Simulation summary

formula, case, method, remark, upper temperature limit of the ALD window (scanned from 50 to 400 °C) [°C]
thermal atomic layer deposition of Ru on Ru(10-15) using RuCp2 and H2O, "doses: 10 Pa for 2 s then 100 Pa for 10 s, with 5 s purges", a mean-field microkinetic model on rev-vdW-DF2 (worse than guessing on published processes), "this model missed its lab check; every site acts as a step edge in the model; the precursor already loosens a ligand as it lands; the model has no sink for the precursor's carbon, so any that stays limits growth; no sign that the precursor is stable; rests on which adsorbates are assumed to crowd each other; the precursor may go on decomposing, so the real window may end far lower; the film may be impure", 400
Rh thermal ALD on Rh(111) with Rh(CH2CHCH2)(CO)2 as the precursor and O3 as the co-reactant, "doses: 10 Pa for 2 s then 100 Pa for 10 s, with 5 s purges", a mean-field microkinetic model on r2SCAN+rVV10//rev-vdW-DF2 (worse than guessing on published processes), "this model missed its lab check; depends on steps whose barriers are unknown; the model has no sink for the precursor's carbon, so any that stays limits growth; no sign that the precursor is stable; the slab's lower magnetic state isn't used", 250
"thermal ALD of IrAl on Al/Ir-terminated IrAl(110) from Ir(CH2CHCH2)(CO)3, then AlI3, then H2", "doses: 10 Pa for 2 s then 100 Pa for 10 s then 100 Pa for 10 s, with 5 s purges", a mean-field microkinetic model on optB88-vdW//rev-vdW-DF2 (worse than guessing on published processes), "this model missed its lab check; growth from the precursor alone may be false; the model has no sink for the precursor's carbon, so any that stays limits growth; no sign that the precursor is stable", 400
Ir thermal ALD on Ir(111) with IrH(PF3)4 as the precursor and O3 as the co-reactant, "doses: 10 Pa for 2 s then 100 Pa for 10 s, with 5 s purges", a mean-field microkinetic model on r2SCAN+rVV10//rev-vdW-DF2 (worse than guessing on published processes), "this model missed its lab check; saturation is unsure, as dense layers rebuild the surface; the window has gaps; near this end, growth that counts as self-limited may still rise with the dose", 400
"thermal ALD of NiSi2 on Si-terminated NiSi2(111) from Ni(tmeda)Cl2, then SiH3N(CH3)2", "doses: 10 Pa for 2 s then 100 Pa for 10 s, with 5 s purges, tmeda: tetramethylethylenediamine", a mean-field microkinetic model on rev-vdW-DF2 (worse than guessing on published processes), "this model missed its lab check; growth from the precursor alone may be false; the model has no sink for the precursor's carbon, so any that stays limits growth; no sign that the precursor is stable; some by-products' volatility is assumed; saturation is unsure, as dense layers rebuild the surface; a dose's limit may be the assumed depth at some temperatures", 400
"AB-type thermal ALD of PtSi (A = PtF6, B = Si3H8) on Si-terminated PtSi(011) (cell axes b < a < c)", "doses: 10 Pa for 2 s then 100 Pa for 10 s, with 5 s purges", a mean-field microkinetic model on rev-vdW-DF2 (worse than guessing on published processes), "this model missed its lab check; some by-products' volatility is assumed; saturation is unsure, as dense layers rebuild the surface; rests on which adsorbates are assumed to crowd each other; the precursor may go on decomposing, so the real window may end far lower; by-products leave only because the model's crowding weakens their binding; a dose's limit may be the assumed depth at some temperatures", 400
"thermal ALD of Mo on Mo(110) from MoH2(EtCp)2, then O2, then CH3OH", "doses: 10 Pa for 2 s then 100 Pa for 10 s then 100 Pa for 10 s, with 5 s purges", a mean-field microkinetic model on RPBE//rev-vdW-DF2 (worse than guessing on published processes), "this model missed its lab check; the precursor already loosens a ligand as it lands; the model has no sink for the precursor's carbon, so any that stays limits growth; no sign that the precursor is stable; saturation is unsure, as dense layers rebuild the surface", 225
"thermal ALD of RuSi on Ru/Si-terminated CsCl-type RuSi(110) from Ru(dmbd)(CO)3, then SiCl4, then H2", "doses: 10 Pa for 2 s then 100 Pa for 10 s then 100 Pa for 10 s, with 5 s purges, dmbd: 2,3-dimethylbutadiene", a mean-field microkinetic model on r2SCAN+rVV10//rev-vdW-DF2 (worse than guessing on published processes), "this model missed its lab check; growth from the precursor alone may be false; the model has no sink for the precursor's carbon, so any that stays limits growth; no sign that the precursor is stable; some by-products' volatility is assumed", 400
"thermal ALD of Ni2Si on Ni-terminated δ-Ni2Si(100) (axes b < a < c) from NiCp2, then Si2Cl6, then H2", "doses: 10 Pa for 2 s then 100 Pa for 10 s then 100 Pa for 10 s, with 5 s purges", a mean-field microkinetic model on r2SCAN+rVV10//rev-vdW-DF2 (worse than guessing on published processes), "this model missed its lab check; the model has no sink for the precursor's carbon, so any that stays limits growth; no sign that the precursor is stable", 400
"thermal ALD of TiSi2 on Si-terminated C54-TiSi2(111) from TiF4, then SiH4, then H2", "doses: 10 Pa for 2 s then 100 Pa for 10 s then 100 Pa for 10 s, with 5 s purges", a mean-field microkinetic model on r2SCAN+rVV10//rev-vdW-DF2 (worse than guessing on published processes), "this model missed its lab check; some by-products' volatility is assumed; saturation is unsure, as dense layers rebuild the surface; a dose's limit may be the assumed depth at some temperatures; near this end, the outcome rests on a by-product's vapour pressure, which is very unsure", 400